Computed values

Zr-Co-Al compound Zr<sub>2</sub>Co<sub>2</sub>Al (Immm), neutral B at an interstitial site, supercell size: 30 atoms; r²SCAN; D(E) averaged from about 0.4 eV below to about 0.4 eV above E<sub>F</sub> 0.771 states/eV per atom
La<sub>4</sub>GeBiTe<sub>2</sub> (P2/m), substitutional In on the Bi site, sublattice concentration 1/4; HSE06; D(E) averaged from about 0.4 eV below to about 0.4 eV above E<sub>F</sub> 0.251 states/eV per atom
θ-tantalum nitride (P-6m2), substitutional Mo on the Ta site, sublattice concentration 1/18; HSE12s; D(E) averaged from about 0.4 eV below to about 0.4 eV above E<sub>F</sub> 0.068 states/eV per atom
tin copper oxide Sn<sub>3</sub>CuO<sub>4</sub>, substitutional As on the O site (next to 1 Cu) in a sheet, doped with 6.25% arsenic; PBEsol; D(E) averaged from about 0.4 eV below to about 0.4 eV above E<sub>F</sub> 0.248 states/eV per atom
Rb2OsF6 (Fm-3m), neutral Os vacancy, 36-atom cell; r²SCAN; D(E) averaged from about 0.4 eV below to about 0.4 eV above E<sub>F</sub> 0.280 states/eV per atom; spin polarization around the Fermi energy 81.44 %; total magnetic moment per cell 8 Bohr magnetons; largest atomic spin magnetic moment 1.664 Bohr magnetons
NbWSe2Te2 (Cm), Bi substituting for Se (site 1 of 4), 12.5% Bi; r2SCAN+rVV10 (remark: doubtful: the cells may differ in a second way, such as a distortion that only some of them made, so their differences needn't come from the stated change); D(E) averaged from about 0.4 eV below to about 0.4 eV above E<sub>F</sub> 0.455 states/eV per atom
Pt-Pd-Zn compound Pt<sub>2</sub>PdZn<sub>4</sub> (I4/mmm), substitutional Li on the Zn site, sublattice concentration 1/16; r2SCAN+SOC; D(E) averaged from about 0.4 eV below to about 0.4 eV above E<sub>F</sub> 0.271 states/eV per atom
Pt-Cu compound Pt<sub>7</sub>Cu<sub>2</sub> (P-31m); r²SCAN; D(E) averaged from about 0.4 eV below to about 0.4 eV above E<sub>F</sub> 1.018 states/eV per atom
Ti-W-In compound Ti<sub>2</sub>WIn (P4/mmm), neutral Ti-on-In antisite, supercell size: 32 atoms; r2SCAN+SOC; D(E) averaged from about 0.4 eV below to about 0.4 eV above E<sub>F</sub> 0.757 states/eV per atom
barium lanthanum bismuth selenide Ba<sub>7</sub>LaBi<sub>2</sub>Se<sub>4</sub> (Pm), closely spaced dopants; PBEsol; D(E) averaged from about 0.4 eV below to about 0.4 eV above E<sub>F</sub> 0.724 states/eV per atom; E(pair) − E(isolated defects) -0.103 eV
In<sub>4</sub>N<sub>2</sub>PAs (P3m1), substitutional Te on the P site, sublattice concentration 1/4; HISS; D(E) averaged from about 0.4 eV below to about 0.4 eV above E<sub>F</sub> 0.051 states/eV per atom
Sc9ZrIn2 (P4/mmm), Hf substituting for Sc (site 1 of 4), 1 in 18; r2SCAN+SOC; D(E) averaged from about 0.4 eV below to about 0.4 eV above E<sub>F</sub> 1.278 states/eV per atom
Sc-Pd-Al compound Sc<sub>2</sub>Pd<sub>5</sub>Al (Pbam), substitutional La on the Sc site, sublattice concentration 1/8; PBEsol; D(E) averaged from about 0.4 eV below to about 0.4 eV above E<sub>F</sub> 0.506 states/eV per atom
Au-Zn-In compound Au<sub>14</sub>ZnIn (P4/mmm); OFR2; D(E) averaged from about 0.4 eV below to about 0.4 eV above E<sub>F</sub> 0.322 states/eV per atom
Au6Zn8Sn (R-3); HSE06; D(E) averaged from about 0.4 eV below to about 0.4 eV above E<sub>F</sub> 0.220 states/eV per atom
Y-Cu-Sn compound Y<sub>4</sub>CuSn<sub>8</sub> (Pmm2), substitutional Hf on the Y site (site 3 of 4), sublattice concentration 1/8; PBEsol; D(E) averaged from about 0.4 eV below to about 0.4 eV above E<sub>F</sub> 0.350 states/eV per atom
Hf<sub>6</sub>BGe<sub>2</sub> (P31m), neutral missing Hf atom (11-fold site), supercell size: 27 atoms; r²SCAN; D(E) averaged from about 0.4 eV below to about 0.4 eV above E<sub>F</sub> 0.671 states/eV per atom
Ta3NbV2C6 (P4mm); SCAN+rVV10; D(E) averaged from about 0.4 eV below to about 0.4 eV above E<sub>F</sub> 0.435 states/eV per atom
lanthanum ruthenium aluminum oxide LaRu<sub>2</sub>AlO<sub>6</sub> (Pmn2<sub>1</sub>), substitutional Ba on the La site, sublattice concentration 1/4; PBEsol; D(E) averaged from about 0.4 eV below to about 0.4 eV above E<sub>F</sub> 0.636 states/eV per atom
Zn<sub>2</sub>AlIn<sub>2</sub>MnS<sub>8</sub> (C2/m); r²SCAN; D(E) averaged from about 0.4 eV below to about 0.4 eV above E<sub>F</sub> 0.132 states/eV per atom; spin polarization around the Fermi energy 99.72 %; largest atomic spin magnetic moment 3.935 Bohr magnetons; mixing energy relative to Zn<sub>2</sub>In<sub>3</sub>MnS<sub>8</sub> and Zn<sub>2</sub>Al<sub>3</sub>MnS<sub>8</sub> in the R-3m structure 13.29 meV atom⁻¹
La-Cu-Zn compound LaCu<sub>2</sub>Zn<sub>2</sub> (I4/mmm); PBEsol; D(E) averaged from about 0.4 eV below to about 0.4 eV above E<sub>F</sub> 0.645 states/eV per atom
V-Ni-Ga compound VNiGa (I4mm), neutral Ni-on-vanadium antisite, supercell size: 27 atoms; HSE06; D(E) averaged from about 0.4 eV below to about 0.4 eV above E<sub>F</sub> 0.518 states/eV per atom
Ba2AgIn7 (C222); AM05; D(E) averaged from about 0.4 eV below to about 0.4 eV above E<sub>F</sub> 0.384 states/eV per atom
Sr-Ir-Au-Ga compound Sr<sub>2</sub>Ir<sub>3</sub>AuGa<sub>4</sub> (C222), substitutional Ge on the Ga site (site 1 of 3), sublattice concentration 1/12; HSE06; D(E) averaged from about 0.4 eV below to about 0.4 eV above E<sub>F</sub> 0.379 states/eV per atom